Calculated properties

WCl5 on unpassivated, bare Al(111), coverage 0.91 × 10¹⁴ cm⁻², molecular state by r²SCAN+rVV10 → shortest bond from adsorbate W to surface Al 2.60 Å, shortest bond from adsorbate Cl to surface Al 2.28 Å, largest change in W-Cl bond length on adsorption 0.285 Å
amorphous In-Ga oxide (In:Ga = 1:2), O atom (bonded to 2 In and 2 Ga; to 1 In and 2 Ga without the defect; 2.43 Å from the defect) at an O vacancy holding one H (charge +1; as H on metal; the missing O was bonded to 3 Ga; nearest metals Ga at 1.7 Å, Ga at 1.9 Å, Ga at 2.2 Å, In at 3.2 Å and Ga at 3.7 Å) by HSE06 on r²SCAN geometries (remark: such values missed their lab check; a learned potential made the glass; includes a lasting rearrangement of the glass) → quadrupole coupling C_Q of ¹⁷O -2.62 MHz
gaseous Mo(CO)2(NH3), name: amminedicarbonylmolybdenum by G0W0@ωB97X-D3(BJ)//ωB97X-D3(BJ) (remark: not checked against measurements; a ground state's spin is unsure) → binding energy of occupied level 7 (counted from the highest, with levels of like energy grouped) 13.6 eV, binding energy of occupied level 8 (counted from the highest, with levels of like energy grouped) 16.6 eV, binding energy of occupied level 9 (counted from the highest, with levels of like energy grouped) 18.2 eV, binding energy of occupied level 10 (counted from the highest, with levels of like energy grouped) 29.3 eV, binding energy of occupied level 11 (counted from the highest, with levels of like energy grouped) 31.8 eV
O-vacancy complex with 2 N in place of 2 neighboring O, near the interface between amorphous Al2O3 and the amorphous InGaZnO4 beneath it, in the amorphous InGaZnO4, 6.4 Å away from interface 1 by HSE06 (remark: one site in one model; a nearby site is lower; a lower state of another sort isn't counted; includes a wider rearrangement of the stack; an unsure charge correction; this method missed its lab check) → transition level above valence band of amorphous InGaZnO4 (+6/+5) 1.22 eV
am-Ga2O3, Ga atom (bonded to 5 O; 3.69 Å from the defect) at an O vacancy (charge 0; the missing O was bonded to 3 Ga; nearest metals Ga at 1.6 Å, Ga at 1.8 Å, Ga at 2.1 Å, Ga at 3.1 Å and Ga at 3.3 Å) by HSE06 on r²SCAN geometries (remark: such values missed their lab check; a learned potential made the glass; the sign means little, as η is near 1) → quadrupole coupling C_Q of ⁷¹Ga -17.5 MHz
corundum (aluminum oxide), lanthanum-on-aluminum substitution complexed with a lanthanum-on-aluminum substitution, charge -1, spin 1/2, about C1 symmetry, nucleus: O with 3 Al at 1.81 to 2.01 Å and 1 La at 2.45 Å, 2.45 Å from the atom with the most spin by PBEsol on HSE06 geometries → isotropic ¹⁷O hyperfine coupling a -68.6 MHz, axial ¹⁷O hyperfine coupling b (A∥ = a + 2b) -2.21 MHz, quadrupole coupling eQVzz/h of ¹⁷O 3.61 MHz, net spin on the atom (in its Voronoi cell) 0.050 electrons
the gas-phase protolysis RhClF5 + HCl → RhCl2F4 + HF by transition-state theory with Eckart tunneling on r²SCAN-D4//ωB97X-D3(BJ) (remark: the same calculation in ωB97M-V missed its lab check on rates; in ωB97M-V at 300 °C it's limited by collisions, so only an upper bound; overstated, as the saddle lies below the reactants; another path may be far faster) → log10 of the rate constant in cm³ molecule⁻¹ s⁻¹ (100 °C, high-pressure limit) -15.9, log10 of the rate constant in cm³ molecule⁻¹ s⁻¹ (200 °C, high-pressure limit) -15.1, log10 of the rate constant in cm³ molecule⁻¹ s⁻¹ (300 °C, high-pressure limit) -14.5, log10 of the rate constant in cm³ molecule⁻¹ s⁻¹ (400 °C, high-pressure limit) -14.1
vacant O site with Cl introduced at the defect near the boundary between HfO2 and (001)-oriented Si, 0.3 Å inside the amorphous HfO2 layer from interface 1, the top (001) Si face by HSE06 (remark: one site in one model; one charge is only metastable; the defect moves or rebonds away from this site; includes a wider rearrangement of the stack; this method missed its lab check) → transition level above valence band of Si (+1/-1) 1.33 eV
diffusion of the pair of substitutional W and a vacancy on Rh sites along the Σ3 (112)[1-10] symmetric tilt grain boundary in CsCl-type RhAl by PBEsol (remark: not checked against measurements) → migration barrier (along [1-10]) 3.66 eV
amorphous SiO2 with 4.1 OH per nm², band of the antisymmetric Si-O stretch of O bonded to two Si (one mode per cell) at the reacting site before the step O-H* + O-Si(nPr)Cl2* → (O)2Si(nPr)Cl* + HCl (earlier: Si(nPr)Cl3 binds at O-H and loses Cl as HCl), 1.5 nm² cell by r²SCAN+rVV10 (remark: one small patch, and a learned potential made the glass) → mean length of the stretching bonds 1.625 Å, Cartesian force constant between the bond's two atoms (along the bond) 24.8 eV/Å²
the reaction HCOOH* → CHOH* + O* on Rh(111) precovered with 9.9 F per nm², 1.01 nm² cell by optB88-vdW//rev-vdW-DF2 (remark: the same calculation in rev-vdW-DF2 missed its lab check on clean surfaces' barriers; the barrier may be too high, as the path starts above the reactants' lowest state; only an estimate, as no saddle converged; the clean surface's value is doubtful) → energy of the transition state less that on the clean surface, both relative to the gas 0.90 eV
zinc oxide, palladium-on-zinc substitution, charge 0, spin 1, about Cs symmetry, nucleus: Zn with 4 O at 1.97 to 1.98 Å, 3.2 Å from the atom with the most spin by HSE06 → quadrupole coupling eQVzz/h of ⁶⁷Zn 3.13 MHz, field-gradient asymmetry η 0.61, net spin on the atom (in its Voronoi cell) 0.002 electrons, net s spin on the atom (in its PAW sphere) -0.001 electrons, net p spin on the atom (in its PAW sphere) -0.001 electrons, net d spin on the atom (in its PAW sphere) 0.002 electrons